First-principles data

crystal, symmetry, case, functional, result
VInF3, C2/m, "(110) surface, 11.1 Å film", vdW-DF, work function 3.7 eV
YSc4InN6, P3m1, "point defect In_Sc^{×} (site 1 of 4), calculated in a cell of 36 atoms", DFT (r2SCAN), mean outward shift of the defect site's first shell of neighbours 0.054 Å; largest shift of a host atom 0.073 Å
Ga4AlN2As3, R3m, -, PET-OMAD-S (machine-learned potential), bulk modulus 91 GPa
cation-ordered rock-salt Li3NbO4, -, "point defect Ag_Li, substitution level 1/12", hybrid DFT (HSE06), calculated widest gap near the Fermi level 4.353 eV; calculated gap between filled and empty levels 4.353 eV
SrMg2Rh2, I4/mmm, "point defect Pb_Mg, substitution level 1/10", DFT (r2SCAN), density of states within about 0.4 eV of the Fermi level 0.393 states/eV per atom
W4MnCr7Ge2Si2, Fmm2, -, DFT (PBEsol), formation energy 0.0 eV/atom
GeBiTe3, P-31m, "sheet, 1 layer", evGW0@r²SCAN, calculated smallest direct gap 2.669 eV
Sc2AsTe, P6_3/mmc, "point defect As_i^{×}, 32 atoms per supercell, pure elements as reference", DFT (r2SCAN), formation energy 3.7 eV
LiYI4, P2/m, "two-dimensional (2D) nanosheet, 2 layers thick", DFT-LDA, calculated smallest direct gap 1.962 eV
ZnO, F-43m, "point defect Co_Zn, substitution level 1/16", DFT (PBEsol), calculated gap between filled and empty levels 0.000 eV
(311)-oriented Po surface, Pm-3m, 11.9 Å slab, DFT (r2SCAN), surface energy 0.2 J/m2
NiCu3, Pmmn, "(001) surface, 4.3 Å film", DFT-LDA, density of states within about 0.2 eV of the Fermi level 0.583 states/eV per atom